monoclinic Al₇BN₈ (Cm), rhenium on the aluminum site (Re_Al), ordered alloy, Wyckoff position 4b coordinated by 4 N atoms at 1.90 Å on average, using elemental reservoirs
functional: r2SCAN with HSE06 band edges
remark: not checked against measurements
formation energy (EF = Eg/2): 6.03 eV
equilibrium charge state for a mid-gap Fermi level: 1 e

quartz-type germanium(IV) oxide, niobium on the germanium site (Nb_Ge), μi = μi(pure element) for every species
functional: HSE06
remark: a hybrid suits this metal reservoir poorly; not checked against measurements
formation energy (EF = Eg/2): -3.64 eV
equilibrium charge state for a mid-gap Fermi level: 1 e
formation energy at the VBM for charge state +1: -6.43 eV
formation energy at the VBM for charge state -1: 3.67 eV

tetragonal PbTiO3 (P4mm), Cd on Pb's site, with the pure elements as reservoirs
functional: rev-vdW-DF2 with HSE06 band edges
remark: not checked against measurements
formation energy (EF = Eg/2): 0.81 eV
equilibrium charge state for a mid-gap Fermi level: 0.00 e

cubic AlGa₃P₄ (P4̄3m), ruthenium at an interstitial site (Ruᵢ), ordered alloy, elemental reference states for all atomic chemical potentials
functional: HSE06
remark: a lower state may be missing; a hybrid suits this metal reservoir poorly; not checked against measurements
formation energy (EF = Eg/2): 2.45 eV
equilibrium charge state for a mid-gap Fermi level: 0.00 e
formation energy at the VBM for charge state +2: 0.80 eV
formation energy at the VBM for charge state +1: 1.37 eV
formation energy at the VBM for charge state 0: 2.45 eV
formation energy at the VBM for charge state -1: 4.46 eV

cubic AlAs₈Ga₇ (F4̄3m), carbon on the arsenic site (C_As), ordered alloy, 16e, first shell of 1 Al and 3 Ga at 2.45 Å on average, atoms exchanged with elemental reservoirs
functional: rev-vdW-DF2 with HSE06 band edges
remark: not checked against measurements
formation energy (EF = Eg/2): 1.78 eV
equilibrium charge state for a mid-gap Fermi level: -1 e

cubic Al₃As₄In (P4̄3m), iridium on the aluminum site (Ir_Al), atomically ordered alloy, growth limit most favourable to defect formation, iridium and aluminum chemical potentials of -1.11 and -0.96 eV, respectively, measured from the elements
functional: r2SCAN with HSE06 band edges
remark: not checked against measurements
formation energy (EF = Eg/2): 3.06 eV

cubic Al₃GaP₄ (P4̄3m), palladium at an interstitial site (Pdᵢ), ordered alloy, elemental reference states for all atomic chemical potentials
functional: rev-vdW-DF2 with HSE06 band edges
remark: a lower state may be missing; not checked against measurements
formation energy (EF = Eg/2): 0.86 eV
equilibrium charge state for a mid-gap Fermi level: 0.00 e

zinc-blende GaP (F-43m), Te on P's site, with the pure elements as reservoirs
functional: HSE06
remark: not checked against measurements
formation energy (EF = Eg/2): 0.94 eV
equilibrium charge state for a mid-gap Fermi level: 1 e
formation energy at the VBM for charge state +1: -0.19 eV

c-boron monoarsenide, rhodium on the boron site (Rh_B), μi = μi(pure element) for every species
functional: rev-vdW-DF2 with HSE06 band edges
remark: not checked against measurements
formation energy (EF = Eg/2): 2.55 eV
equilibrium charge state for a mid-gap Fermi level: 0.00 e

ordered inverse spinel dizinc stannate (P4₁22), nickel on the tin site (Ni_Sn), μi = μi(pure element) for every species
functional: r2SCAN with HSE06 band edges
remark: not checked against measurements
formation energy (EF = Eg/2): 3.09 eV
equilibrium charge state for a mid-gap Fermi level: 0.00 e

trigonal lithium metaniobate, silver at an interstitial site (Agᵢ), μi = μi(pure element) for every species
functional: rev-vdW-DF2 with HSE06 band edges
remark: a lower state may be missing; the guest may have taken a host atom's site; not checked against measurements
formation energy (EF = Eg/2): 1.90 eV
equilibrium charge state for a mid-gap Fermi level: 1 e

monoclinic zirconium(IV) oxide, lead on the zirconium site (Pb_Zr), μi = μi(pure element) for every species
functional: HSE06
remark: a hybrid suits this metal reservoir poorly; not checked against measurements
formation energy (EF = Eg/2): 9.02 eV
equilibrium charge state for a mid-gap Fermi level: 0.00 e
formation energy at the VBM for charge state 0: 9.02 eV
formation energy at the VBM for charge state -2: 15.10 eV

triclinic Ge₄S₃Se (P1̄), rhenium on the germanium site (Re_Ge), ordered alloy, site 2i, nearest neighbors S ×2 and Se ×1, mean distance 2.48 Å, μ set to pure-element values
functional: HSE06
remark: a hybrid suits this metal reservoir poorly; not checked against measurements
formation energy (EF = Eg/2): 1.42 eV
equilibrium charge state for a mid-gap Fermi level: -1 e
formation energy at the VBM for charge state +1: 1.19 eV
formation energy at the VBM for charge state 0: 1.53 eV
formation energy at the VBM for charge state -1: 2.24 eV

B4C (Cm), interstitial Pd, with the pure elements as reservoirs
functional: r2SCAN with HSE06 band edges
remark: a lower state may be missing; not checked against measurements
formation energy (EF = Eg/2): 5.72 eV
equilibrium charge state for a mid-gap Fermi level: 0.00 e

cubic Al₃InP₄ (P4̄3m), manganese on the indium site (Mn_In), ordered alloy, elemental reference states for all atomic chemical potentials
functional: r2SCAN with HSE06 band edges
remark: not checked against measurements
formation energy (EF = Eg/2): 0.33 eV
equilibrium charge state for a mid-gap Fermi level: -1 e

luzonite-type AlAs₄Ga₃, gadolinium on the aluminum site (Gd_Al), ordered alloy, elemental reference states for all atomic chemical potentials
functional: rev-vdW-DF2 with HSE06 band edges
remark: the guest's 4f shell is frozen; not checked against measurements
formation energy (EF = Eg/2): 0.51 eV
equilibrium charge state for a mid-gap Fermi level: 0.00 e

rhombohedral Bi2Te3 (R-3m), interstitial Ar, with the pure elements as reservoirs
functional: r2SCAN+rVV10 with HSE06 band edges
remark: a lower state may be missing; not converged with the cell's size; not checked against measurements
formation energy (EF = Eg/2): 1.91 eV
equilibrium charge state for a mid-gap Fermi level: 0.00 e

triclinic Ge₄SSe₃ (P1̄), phosphorus at an interstitial site (Pᵢ), ordered alloy, elemental reference states for all atomic chemical potentials
functional: rev-vdW-DF2 with HSE06 band edges
remark: a lower state may be missing; not checked against measurements
formation energy (EF = Eg/2): 0.98 eV
equilibrium charge state for a mid-gap Fermi level: -1 e

rhombohedral dibismuth triselenide (R3̄m), phosphorus at an interstitial site (Pᵢ), μi = μi(pure element) for every species
functional: r2SCAN+rVV10 with HSE06 band edges
remark: a lower state may be missing; not checked against measurements
formation energy (EF = Eg/2): 1.51 eV
equilibrium charge state for a mid-gap Fermi level: 3 e

cubic S₃SeZn₄ (P4̄3m), sodium at an interstitial site (Naᵢ), ordered alloy, elemental reference states for all atomic chemical potentials
functional: HSE06
remark: a lower state may be missing; not checked against measurements
formation energy (EF = Eg/2): 0.25 eV
equilibrium charge state for a mid-gap Fermi level: 1 e
formation energy at the VBM for charge state +1: -1.26 eV

MgAl2O4 spinel (Fd-3m), Mn on Mg's site, with the pure elements as reservoirs
functional: rev-vdW-DF2 with HSE06 band edges
remark: not checked against measurements
formation energy (EF = Eg/2): 2.94 eV
equilibrium charge state for a mid-gap Fermi level: 0.00 e

BiSbTe3 (P2/m), In on Sb's site, an ordered alloy, with the pure elements as reservoirs
functional: r2SCAN+rVV10 with HSE06 band edges
remark: an unsure finite-size correction; not checked against measurements
formation energy (EF = Eg/2): -0.54 eV
equilibrium charge state for a mid-gap Fermi level: 0.00 e